Simulation summary

Crystal  Symmetry  Case  Functional  DOS near EF (about ±0.4 eV) [states/eV per atom]
trigonal ordered Sn1.5Si5.5C  P3m1, No. 156  P substitutional on Si (site 10 of 11), with 9.09% phosphorus  HSE06 hybrid DFT  0.148
hexagonal Hf4ZnN2S  P-6m2, No. 187  -  vdW-DF3-opt1  0.311